First-principles data

Crystal	Space group	Functional	DOS near E$_{F}$ (about ±0.4 eV) [states/eV per atom]	Structural energy difference relative to the R3m form [meV atom⁻¹]
WS$_{2}$ (tungsten disulphide)	Pa-3	DFT (LDA)	0.978	648.0